| formula | space group | case | theory | remark | result |
|---|---|---|---|---|---|
| ZrSiO4 glass | - | reaction Si-O + NH3 → Si-NH2 + H-O of one molecule with one Si-O bond, at one 1.68 Å bond picked for a low product, with the attacked Si bonded to 4 O, and the leaving O to 1 Si and 2 Zr at angles of 101° and 129° to the bond | PBE0-D3(BJ) on r2SCAN+rVV10 geometries | barely checked against measurements; a learned potential made the glass; other bonds change too; probably about 0.2 eV too low, to judge by coupled cluster on molecules; the search is unsure in glasses with a metal; includes the molecule's move from another atom, where it may react more easily | E_act with respect to the molecule's most favorable state next to the bond 2.71 eV |
| 2H-tungsten diselenide | #194 | Cl-H pair (Cl(Se)–H(i)), 2H polytype, at the measured lattice, charge -1, Cs symmetry, local vibrational mode: the 3rd highest of 3 | RPBE | - | ω_harm 761 cm⁻¹ |
| hydroxylated α-cristobalite SiO2(101) (single silanols, 4.9 OH/nm²) | - | reaction O-Ti(OtBu)3* + H2O → O-Ti(OH)(OtBu)2* + tBuOH (co-reactant's ligand exchange; following O-H* + Ti(OtBu)4 → O-Ti(OtBu)3* + tBuOH; the grafted Ti is bonded to one O of the surface), 1.63 nm² cell | transition-state theory on RPBE//r2SCAN+rVV10 | r2SCAN+rVV10 missed its lab check on barriers; a higher saddle may lie on the way | log10 of the first-order rate constant in s⁻¹ for barrier crossing from the adsorbed state at 300 °C 4.1; log10 of the first-order rate constant in s⁻¹ for barrier crossing from the adsorbed state at 400 °C 5.3 |
| pristine Ir(111) | - | ordered monolayer of the alkyne C8H6 (R-C≡CH → RCC* + ½ H2, R = phenyl), 5.24 molecules per nm², 2 per cell | r2SCAN+rVV10 on rev-vdW-DF2 geometries | not checked against measurements; a thicker slab probably binds a little more strongly | ΔE_rxn per molecule (vs uncoated surface + gas, negative if favourable) -2.09 eV |
| In2O3 | Ia-3 | bixbyite-type structure, in tension along [111], other stresses relaxed | DFT (r2SCAN) | - | ΔV/V_0 at 13.3% tensile strain 5.7 %; ΔV/V_0 at 15% tensile strain 6.7 %; ΔV/V_0 at 17.5% tensile strain 8.5 % |
| H-terminated Si0.5Ge0.5(100)-(2×1) (one H per dimer atom) | - | surface Si atom (bonded to 2 Si and Ge, and to Al of the adsorbate; level with the adsorbate-free surface's top heavy atom) beside the adsorbed product of the step Si-H* + AlMe2(OiPr) → Si-AlMe(OiPr)* + CH4, coverage 0.82 per nm² | r2SCAN ΔSCF on r2SCAN+rVV10 geometries | its lab check passed, but had no case like this; one random arrangement of the alloy; the product may have lower forms | Si 2p3/2 binding energy (referenced to the vacuum level of the adsorbate-free surface, calibrated to one measured line) 103.69 eV; Si 2p3/2 relative binding energy (substrate line set to zero) -0.26 eV; Si 2p3/2 initial-state shift vs. the substrate line -0.38 eV; final-state component of the Si 2p3/2 CLS (referenced to the substrate line) 0.12 eV |
| first transition state in the aqueous cleavage of the Si-O bond of SiF3-OTi(OH)3 (a cluster model of a silicate of Ti) by HF2⁻ | - | 3 further explicit waters, etchant at 1 mol/L, associative path; at this point: Si-F forms and H transfer | ωB97M-V/SMD//B3LYP-D4 | - | Wiberg bond order between the central Si and the leaving O 0.89; q_IAO(central Si) 2.06 e; partial charge on the leaving oxygen from intrinsic atomic orbital analysis -0.97 e; Wiberg bond index (WBI) for the incipient Si–F bond 0.13 |
| O monovacancy near the interface of Al2O3-capped, In-terminated InAs(001) | - | 1.1 Å into the amorphous Al2O3 from interface 2, the lower cation-terminated (001) face of InAs against Al2O3, at a site bonded to 2 Al + 1 In | TASK | one site in one model; one charge is only metastable; not converged with the cell's size; a lower structure may be missing; the same calculation in HSE06 missed its lab check | E_t − E_v (+2/+1), InAs 1.05 eV; E_t − E_v (+2/0), InAs 0.74 eV |
| trinickel aluminide | #221 | N interstitial (N(i)), under 1 bar each of NH3 and H2, if no compound forms | RPBE on rescaled r2SCAN geometries | not checked against measurements; run without spin, though r2SCAN would give the crystal moments | base-10 logarithm of the solid solubility of nitrogen at 100 °C in atoms per matrix atom -8.9; base-10 logarithm of the solid solubility of nitrogen at 400 °C in atoms per matrix atom -4.7; base-10 logarithm of the solid solubility of nitrogen at 800 °C in atoms per matrix atom -2.6 |
| non-crystalline In–Ga–Zn oxide with [In]:[Ga]:[Zn] = 4:1:1 | - | O atom (bonded to 3 In; 3.77 Å from the defect) at an O vacancy holding one H (charge -1; as H on metal; the missing O was bonded to 3 In; nearest metals In at 1.4 Å, In at 2.2 Å, In at 2.6 Å, In at 3.6 Å and Ga at 3.8 Å) | HSE06 on r2SCAN geometries | such values missed their lab check; a learned potential made the glass; metals trap two of the electrons, and in HSE06 such forms are almost never as stable as charge +1; includes a lasting rearrangement of the glass | ¹⁷O quadrupole coupling C_Q (eQV_zz/h) 5.74 MHz |
| gaseous CrO2Br2 | - | name: dibromodioxochromium | binary-encounter-Bethe (BEB) theory on G0W0 levels//ωB97X-D3(BJ) | not checked against measurements | 12 eV total electron ionisation (EI) cross-section 0.264 Å²; 15 eV total electron ionisation (EI) cross-section 1.97 Å²; 20 eV total electron ionisation (EI) cross-section 5.27 Å²; 30 eV total electron ionisation (EI) cross-section 9.56 Å²; 50 eV total electron ionisation (EI) cross-section 13.1 Å²; 70 eV total electron ionisation (EI) cross-section 13.9 Å² |
| monoclinic zirconia | #14 | Ta substitutional on Zr (Ta(Zr)), charge 0, spin 1/2, about C1 symmetry, nucleus: O with 1 Ta at 2.05 Å and 2 Zr at 2.05 to 2.17 Å, 2.05 Å from the atom with the most spin | hybrid DFT (HSE06) | - | ¹⁷O isotropic hyperfine coupling constant 3.69 MHz; ¹⁷O dipolar hyperfine coupling T (A∥ = a_iso + 2T) -2.59 MHz; oxygen-17 quadrupole coupling constant (QCC) -1.38 MHz; electric field gradient asymmetry parameter 0.75; net unpaired spin inside the atomic Voronoi polyhedron 0.030 electrons; PAW-sphere s spin population of the atom -0.001 electrons |
| pristine C54 TiSi2(001) | - | surface Ti atom (bonded to 8 Si, and to Br of the adsorbate; 0.1 Å above the adsorbate-free surface's top heavy atom; one of 2 alike) beside intact adsorbed TiBr4, coverage 0.64 per nm² | RPBE ΔSCF on r2SCAN+rVV10 geometries | its lab check passed, but had no case like this; the thin slab distorts; the surface is metastable, as it has a lower form; partly dissociated, with a bond stretched by over 18% | Ti 2p3/2 relative binding energy (substrate line set to zero) 0.65 eV |
| trinickel silicide | #221 | K impurity, rich limits set by the pure elements or spontaneous vacancies, ignoring other compounds | optB86b-vdW on r2SCAN geometries | the same calculation in r2SCAN missed its lab check; this route is in doubt | activation energy for Ni-vacancy-mediated diffusion at equilibrium under Ni-rich conditions, referenced to the most stable site 3.77 eV; activation energy for Ni-vacancy-mediated diffusion at equilibrium under Si-rich conditions, referenced to the most stable site 1.40 eV |
| Si dangling bond with three Si back-bonds in the near-interface region of Si(001) covered by HfSiO4 | - | 0.5 Å into the Si from interface 2, the lower (001) face of Si against HfSiO4, total charge 0, reaction: Si• + H2O → Si-OH + H | r2SCAN+rVV10 | one path at one site in one model; the released atom ends up bonded, not free; an end point may not be fully relaxed; more than one step, with one saddle converged; the path dips below its start; not checked against measurements | activation barrier in the forward direction 0.85 eV |
| gaseous NbCl5(SMe2) | - | name: pentachloro(dimethyl sulfide)niobium | binary-encounter-Bethe (BEB) theory on Hartree-Fock orbitals with an ωB97M-V threshold | not checked against measurements | 70 eV total electron ionisation (EI) cross-section 27.5 Å²; 100 eV total electron ionisation (EI) cross-section 26.6 Å²; 200 eV total electron ionisation (EI) cross-section 20.8 Å²; 500 eV total electron ionisation (EI) cross-section 12.0 Å²; 1000 eV total electron ionisation (EI) cross-section 7.24 Å² |
| NH2O⁻ attack on the Si–H bond of Si(OH)-H at an edge site of a 10-atom Si cage cluster terminated with H as on Si(100), in aqueous solution | - | 3 further explicit waters, etchant at 1 mol/L, associative path | ωB97M-V/C-PCM//B3LYP-D4 | this method missed its lab check; the change with temperature is unreliable | log10 k (Eyring, per bond, k in s⁻¹, 80 °C, 1 M etchant) 4.8 |
| gaseous SrCl | - | name: strontium monochloride | G0W0@ωB97X-D3(BJ)//ωB97X-D3(BJ) | not checked against measurements | E_B of occupied level 1 (numbered from the HOMO, degenerate levels grouped) 5.8 eV; E_B of occupied level 2 (numbered from the HOMO, degenerate levels grouped) 10.4 eV; E_B of occupied level 3 (numbered from the HOMO, degenerate levels grouped) 10.9 eV; E_B of occupied level 4 (numbered from the HOMO, degenerate levels grouped) 22.7 eV |
| the reaction MoO2F2* + Zn* → MoO2F* + ZnF* on Mo(110) precovered with 14.3 Zn per nm² | - | 1.12 nm² cell | harmonic transition-state theory on r2SCAN+rVV10//rev-vdW-DF2 | the same calculation in rev-vdW-DF2 missed its lab check on clean surfaces' barriers; the barrier may be too low, as DFT didn't follow the whole path; only an estimate, as no saddle converged; may be too fast, as any rise to the separated fragments isn't counted | common logarithm of the rate constant of the forward reaction in s⁻¹ per site, at 200 °C and unit coverages 10.9; common logarithm of the rate constant of the forward reaction in s⁻¹ per site, at 300 °C and unit coverages 11.2; common logarithm of the rate constant of the forward reaction in s⁻¹ per site, at 400 °C and unit coverages 11.3 |
| ordered Hf0.5Zr0.5O2 | #7 | Si-O pair (Si(Hf)–O(i)), polar orthorhombic phase, Hf and Zr in alternate (001) planes, charge +1, spin 1/2, about C1 symmetry, nucleus: O with 1 Si at 1.88 Å, 1 Hf at 2.09 Å and 1 Zr at 2.19 Å, 2.43 Å from the atom with the most spin | DD-PBE0 on HSE06 geometries | this charge is never the stable one | ¹⁷O isotropic hyperfine coupling constant -1.85 MHz; ¹⁷O dipolar hyperfine coupling T (A∥ = a_iso + 2T) -5.38 MHz; oxygen-17 quadrupole coupling constant (QCC) -3.44 MHz; net unpaired spin inside the atomic Voronoi polyhedron 0.029 electrons |
| MnCl2(10-14) | - | reaction Mn* + 2 Cl* + 2 H(Me2amd)(g) → Mn vacancy + Mn(Me2amd)2(g) + 2 HCl(g) (Me2amd = N,N'-dimethylacetamidinate) at a top Mn atom (originally bonded to 5 Cl), 1.58 nm² cell | RPBE//r2SCAN+rVV10 | r2SCAN+rVV10 missed its lab check on which materials etch | energy of the overall reaction per atom removed 2.38 eV |
| V_O in amorphous In-Y-O (In:Y = 5:1 at. ratio) | - | Fermi level at the conduction band minimum, against ½O2 | DFT (r2SCAN) | a learned potential made the glass; not checked against measurements | std. dev. of formation energy over sites, q = +2 0.54 eV |
| the reaction CNH2* → CNH* + H* on Al-terminated Ni2Al3(10-11) | - | - | r2SCAN+rVV10//rev-vdW-DF2 | the same calculation in rev-vdW-DF2 missed its lab check | transition-state energy relative to the adsorbed reactant 1.85 eV |
| aqueous [Mn(C2H6O7P2)(H2O)4]⁺ | - | octahedral, quintet, ligand bound by 2 phosphoryl O, protonated at alcohol O and phosphoryl O ×2; ligand, in any protonation state: 1-hydroxyethane-1,1-diphosphonate | ωB97M-V/SMD//B3LYP-D4 with no outer waters | - | E_HOMO -10.243 eV; lowest unoccupied molecular orbital (LUMO) energy (state may be diffuse) -1.869 eV; gas-to-solution transfer energy (continuum solvent model) -506.2 kJ/mol; molecular dipole moment referenced to the center of mass 26.95 D |
| the fourth intermediate in the aqueous cleavage of the Si-N bond of Si(NH2)2F-N(SiH3)2 (a cluster model of silicon nitride) by water (helped by NH3) | - | 3 further explicit waters, etchant at 1 mol/L, associative path; at this point: adduct | ωB97M-V/SMD//B3LYP-D4 | - | Wiberg bond order between the central Si and the leaving N 0.68; q_IAO(central Si) 1.84 e; partial charge on the leaving nitrogen from intrinsic atomic orbital analysis -1.35 e; WBI(Si–O, new bond) 0.81 |
| monoclinic hafnium oxide | - | C-Sc pair (C(O)–Sc(Hf)), charge +1, spin 1, on the O site with 3 Hf at a mean 2.08 Å, about C1 symmetry, nucleus: C with 1 O at 1.32 Å, 1 Sc at 2.31 Å and 2 Hf at 2.45 to 2.46 Å, part of the defect and with the most spin | PBEsol on HSE06 geometries | the ground state is unsure | isotropic HFCC for ¹³C 41.4 MHz; axial component b of the carbon-13 hyperfine tensor (A∥ = a + 2b) -27.4 MHz; net unpaired spin inside the atomic Voronoi polyhedron 1.108 electrons |
| N(CH3)2* + SiH3* formation from SiH3N(CH3)2* on the (210) plane of HfSi with a terminating Si layer (unit cell edges b < c < a) | - | - | harmonic transition-state theory on RPBE//rev-vdW-DF2 | - | log10 k_fwd (s⁻¹) at 200 °C 6.5; log10 k_fwd (s⁻¹) at 300 °C 7.6; log10 k_fwd (s⁻¹) at 400 °C 8.4; log10 of the site-normalized backward rate constant in s⁻¹ at unit coverages, 300 °C 5.6; log10 of the reactive uptake coefficient per gas-surface collision at T = 300 °C -6.2 |
| amorphous ternary oxide containing gallium and zinc in a mole ratio of 5 to 1 | - | O atom (bonded to 3 Ga; 2.98 Å from the defect) at interstitial H (charge -1; as H on metal; nearest metals Ga at 1.6 Å, Ga at 2.6 Å, Ga at 2.7 Å, Ga at 2.8 Å and Zn at 2.9 Å) | DFT (r2SCAN) | such values missed their lab check; a learned potential made the glass; usually not the lowest form at this charge | ¹⁷O quadrupole coupling C_Q (eQV_zz/h) 5.72 MHz; quadrupolar asymmetry parameter η_Q 0.03 |
| near-interface N_O in an a-HfO2/a-In3GaZn2O8 stack | - | 2.6 Å into the amorphous In3GaZn2O8 from interface 1, at a site bonded to 3 In + 1 Zn, Fermi level at the VBM of amorphous In3GaZn2O8, against N2 molecules and O2 molecules | hybrid DFT (HSE06) | one site in one model; not checked against measurements | formation energy, charge state 0 5.06 eV; formation energy, charge state -1 6.34 eV |
| MoSi2 | I4/mmm | La on Si's site, rich limits set by the pure elements or spontaneous vacancies, ignoring other compounds | RPBE on r2SCAN geometries | not checked against measurements; may not be converged with the cell's size | La impurity formation energy in the Mo-rich limit, referenced to bulk La 3.93 eV; La impurity formation energy in the Si-rich limit, referenced to bulk La 4.62 eV |
| bulk AlAs (F-43m) in which 3.12% of the arsenic sites are occupied by germanium (impurity density 6.8×10²⁰ cm⁻³) | - | periodic array of neutral dopants, at the undoped r2SCAN lattice, no spin-orbit coupling | HSE06 on r2SCAN geometries | not checked against measurements | valence-band shift ΔE_v relative to the undoped crystal, aligned at the host cores 0.199 eV; spectral weight P_Km(k) of the valence band edge state 75 %; projection of the VBM state onto Ge 14 %; energy shift of the bottom of the conduction band on doping, with the cores of the host atoms lined up 0.036 eV; remaining spectral weight at the bottom of the conduction band 99 %; fraction of the conduction band edge state on germanium 1.1 % |
| indium phosphide | #216 | F_i at the P-terminated core of the 30° Shockley partial, Burgers vector 1/6⟨112⟩, line along ⟨110⟩, glide plane (111), core structure: glide set, with its core atoms paired along the line, one defect per 16.7 Å of line | dielectric-dependent r2SCAN hybrid on r2SCAN geometries | the same calculation in r2SCAN missed its lab check in Si; includes the potential of a charged line, which depends on the cell | defect–dislocation interaction energy at defect charge q = -1, with attraction counted as positive 0.77 eV |